Simulation summary

Zr_W point defect in suspended monolayer 2H-WSe2 by r2SCAN+rVV10 (remark: not checked against measurements) → formation energy of the neutral defect relative to bulk hcp Zr and bulk bcc W -1.19 eV